Compound & Functional & Remark & Result \\
\hline
R-3m CdCl2(0001) on P63mc ZnO(0001)A & r2SCAN+rVV10 with HSE06 band edges & - & E$_v$(CdCl$_2$) - E$_v$(ZnO) -1.80 eV; E$_c$(CdCl$_2$) - E$_c$(ZnO) 0.538 eV \\
film of CdO(100) (Fm$\bar{3}$m) on BiVO$_4$(010) (C2/c) & r2SCAN+rVV10 with HSE06 band edges & - & E$_v$(CdO) - E$_v$(BiVO$_4$) 0.957 eV; E$_c$(CdO) - E$_c$(BiVO$_4$) -1.30 eV \\
Pm-3m BaZrO3(110) on I-42d ZnSnAs2(101), fit 3 & r2SCAN+rVV10 with HSE06 band edges & - & E$_v$(BaZrO$_3$) - E$_v$(ZnSnAs$_2$) -2.79 eV; E$_c$(BaZrO$_3$) - E$_c$(ZnSnAs$_2$) 1.24 eV \\
film of Ba$_2$HfS$_4$(001) (I4/mmm) on Ga$_2$O$_3$(10$\bar{1}$1) (R$\bar{3}$c) & r2SCAN+rVV10 with HSE06 band edges & - & E$_v$(Ba$_2$HfS$_4$) - E$_v$(Ga$_2$O$_3$) 1.53 eV; E$_c$(Ba$_2$HfS$_4$) - E$_c$(Ga$_2$O$_3$) -1.49 eV \\
film of CuAlSe$_2$(101) (I$\bar{4}$2d) on WSe$_2$(0001) (P6$_3$/mmc) & r2SCAN+rVV10 with HSE06 band edges & - & E$_v$(CuAlSe$_2$) - E$_v$(WSe$_2$) -0.765 eV; E$_c$(CuAlSe$_2$) - E$_c$(WSe$_2$) 0.129 eV \\
film of Lu$_2$SiO$_5$(11$\bar{1}$) (C2/c) on SrS$_2$(100) (I4/mcm) & r2SCAN+rVV10 with HSE06 band edges & - & E$_v$(Lu$_2$SiO$_5$) - E$_v$(SrS$_2$) -3.12 eV; E$_c$(Lu$_2$SiO$_5$) - E$_c$(SrS$_2$) 1.02 eV \\
film of Sr$_2$GeSe$_4$(010) (Ama2) on CuGaS$_2$(110) (I$\bar{4}$2d), lattice match 2 & r2SCAN+rVV10 with HSE06 band edges & - & E$_v$(Sr$_2$GeSe$_4$) - E$_v$(CuGaS$_2$) -0.544 eV; E$_c$(Sr$_2$GeSe$_4$) - E$_c$(CuGaS$_2$) -0.0948 eV \\
I-42m Ag2BaGeS4(001) on I4/mmm SrO2(001) & r2SCAN+rVV10 with HSE06 band edges & - & E$_v$(Ag$_2$BaGeS$_4$) - E$_v$(SrO$_2$) 1.47 eV; E$_c$(Ag$_2$BaGeS$_4$) - E$_c$(SrO$_2$) -1.61 eV \\
film of Ar(100) (Fm$\bar{3}$m) on RbAlF$_4$(001) (P4/mbm) & r2SCAN+rVV10 with HSE06 band edges & - & E$_v$(Ar) - E$_v$(RbAlF$_4$) -3.52 eV; E$_c$(Ar) - E$_c$(RbAlF$_4$) -2.77 eV \\
film of Bi$_2$TeO$_5$(100) (Aem2) on WSe$_2$(0001) (P6$_3$/mmc) & r2SCAN+rVV10 with HSE06 band edges & - & E$_v$(Bi$_2$TeO$_5$) - E$_v$(WSe$_2$) -0.971 eV; E$_c$(Bi$_2$TeO$_5$) - E$_c$(WSe$_2$) 0.701 eV \\
film of KO(010) (Cmce) on ZrO$_2$(11$\bar{1}$) (P2$_1$/c) & r2SCAN+rVV10 with HSE06 band edges & - & E$_v$(KO) - E$_v$(ZrO$_2$) 1.85 eV; E$_c$(KO) - E$_c$(ZrO$_2$) 0.890 eV \\
film of ZnSe(110) (F$\bar{4}$3m) on Sr$_2$NBr(10$\bar{1}$4) (R$\bar{3}$m) & r2SCAN+rVV10 with HSE06 band edges & - & E$_v$(ZnSe) - E$_v$(Sr$_2$NBr) -0.375 eV; E$_c$(ZnSe) - E$_c$(Sr$_2$NBr) -0.912 eV \\
I-42d CuInSe2(101) on I4/mmm Sr4P2O(110) & r2SCAN+rVV10 with HSE06 band edges & - & E$_v$(CuInSe$_2$) - E$_v$(Sr$_4$P$_2$O) -0.766 eV; E$_c$(CuInSe$_2$) - E$_c$(Sr$_4$P$_2$O) -1.93 eV \\
film of 4H SiC(11$\bar{2}$0) on CdSe(11$\bar{2}$0) (P6$_3$mc) & r2SCAN+rVV10 with HSE06 band edges & - & E$_v$(SiC) - E$_v$(CdSe) -0.452 eV; E$_c$(SiC) - E$_c$(CdSe) 1.23 eV \\
Pnma LaRhO3(100) on Fm-3m Xe(110) & r2SCAN+rVV10 with HSE06 band edges & - & E$_v$(LaRhO$_3$) - E$_v$(Xe) 2.76 eV; E$_c$(LaRhO$_3$) - E$_c$(Xe) -2.07 eV \\
F-43m LiAlSi(100) on I4/mmm Sr2TiO4(001) & r2SCAN+rVV10 with HSE06 band edges & - & E$_v$(LiAlSi) - E$_v$(Sr$_2$TiO$_4$) 3.33 eV; E$_c$(LiAlSi) - E$_c$(Sr$_2$TiO$_4$) 0.262 eV \\
film of CaSe(100) (Fm$\bar{3}$m) on SiO$_2$(001) (I$\bar{4}$2d) & r2SCAN+rVV10 with HSE06 band edges & - & E$_v$(CaSe) - E$_v$(SiO$_2$) 3.69 eV; E$_c$(CaSe) - E$_c$(SiO$_2$) -1.29 eV \\
I4/mmm SnF4(001) on Pbam PbZrO3(100), fit 2 & r2SCAN+rVV10 with HSE06 band edges & - & E$_v$(SnF$_4$) - E$_v$(PbZrO$_3$) -5.13 eV; E$_c$(SnF$_4$) - E$_c$(PbZrO$_3$) -3.12 eV \\
Pnma SrCaGe(001) on Fm-3m SrO(100) & r2SCAN+rVV10 with HSE06 band edges & - & E$_v$(SrCaGe) - E$_v$(SrO) 3.79 eV; E$_c$(SrCaGe) - E$_c$(SrO) -0.127 eV \\
film of MgSe(100) (Fm$\bar{3}$m) on CuInS$_2$(110) (I$\bar{4}$2d) & r2SCAN+rVV10 with HSE06 band edges & - & E$_v$(MgSe) - E$_v$(CuInS$_2$) -0.699 eV; E$_c$(MgSe) - E$_c$(CuInS$_2$) 0.650 eV \\
film of CsGeI$_3$(11$\bar{2}$0) (R3m) on GaSb(110) (F$\bar{4}$3m) & r2SCAN+rVV10 with HSE06 band edges & - & E$_v$(CsGeI$_3$) - E$_v$(GaSb) -1.28 eV; E$_c$(CsGeI$_3$) - E$_c$(GaSb) -0.830 eV \\
film of Lu$_2$O$_3$(110) (Ia$\bar{3}$) on Sr$_2$SnS$_4$(010) (Ama2), lattice match 2 & r2SCAN+rVV10 with HSE06 band edges & - & E$_v$(Lu$_2$O$_3$) - E$_v$(Sr$_2$SnS$_4$) -0.469 eV; E$_c$(Lu$_2$O$_3$) - E$_c$(Sr$_2$SnS$_4$) 1.66 eV \\
film of Ba$_3$P$_4$(010) (Fdd2) on AlInN$_2$(100) (Pmc2$_1$) [wurtzite (11-20)] & r2SCAN+rVV10 with HSE06 band edges & - & E$_v$(Ba$_3$P$_4$) - E$_v$(AlInN$_2$) 1.41 eV; E$_c$(Ba$_3$P$_4$) - E$_c$(AlInN$_2$) -0.0337 eV \\
film of AlN(11$\bar{2}$0) (P6$_3$mc) on ZnSnF$_6$(01$\bar{1}$2) (R$\bar{3}$) & r2SCAN+rVV10 with HSE06 band edges & - & E$_v$(AlN) - E$_v$(ZnSnF$_6$) 2.16 eV; E$_c$(AlN) - E$_c$(ZnSnF$_6$) 1.47 eV \\
P312 SrGeTeO6(11-20) on F-43m GaAs(100) & r2SCAN+rVV10 with HSE06 band edges & - & E$_v$(SrGeTeO$_6$) - E$_v$(GaAs) -3.32 eV; E$_c$(SrGeTeO$_6$) - E$_c$(GaAs) 0.616 eV \\
film of TiCoSb(100) (F$\bar{4}$3m) on Al$_2$O$_3$(100) (C2/m) & r2SCAN+rVV10 with HSE06 band edges & - & E$_v$(TiCoSb) - E$_v$(Al$_2$O$_3$) 3.64 eV; E$_c$(TiCoSb) - E$_c$(Al$_2$O$_3$) -1.60 eV \\
Fm-3m Cs2TeBr6(111) on P-3m1 CaCd2As2(0001) & r2SCAN+rVV10 with HSE06 band edges & - & E$_v$(Cs$_2$TeBr$_6$) - E$_v$(CaCd$_2$As$_2$) -2.39 eV; E$_c$(Cs$_2$TeBr$_6$) - E$_c$(CaCd$_2$As$_2$) -0.862 eV \\
film of GdTaO$_4$(001) (P2/c) on GaAs(110) (F$\bar{4}$3m) & r2SCAN+rVV10 with HSE06 band edges & 4f levels left out & E$_v$(GdTaO$_4$) - E$_v$(GaAs) -3.79 eV; E$_c$(GdTaO$_4$) - E$_c$(GaAs) 0.505 eV \\
Cmc21 HfGeTe4(010) on Fd-3m Si(100), fit 3 & r2SCAN+rVV10 with HSE06 band edges & - & E$_v$(HfGeTe$_4$) - E$_v$(Si) 0.0408 eV; E$_c$(HfGeTe$_4$) - E$_c$(Si) -0.423 eV \\
P-43m Cu3VS4(110) on Ia-3 Dy2O3(110) & r2SCAN+rVV10 with HSE06 band edges & 4f levels left out & E$_v$(Cu$_3$VS$_4$) - E$_v$(Dy$_2$O$_3$) 1.93 eV; E$_c$(Cu$_3$VS$_4$) - E$_c$(Dy$_2$O$_3$) -1.56 eV \\
F-43m ZnTe(110) on Cmcm Ta3N5(001) & r2SCAN+rVV10 with HSE06 band edges & - & E$_v$(ZnTe) - E$_v$(Ta$_3$N$_5$) 0.254 eV; E$_c$(ZnTe) - E$_c$(Ta$_3$N$_5$) 0.0525 eV \\
Pmn21 Cu2ZnSiS4(110) on P63mc AlN(10-10) & r2SCAN+rVV10 with HSE06 band edges & - & E$_v$(Cu$_2$ZnSiS$_4$) - E$_v$(AlN) 1.13 eV; E$_c$(Cu$_2$ZnSiS$_4$) - E$_c$(AlN) -1.82 eV \\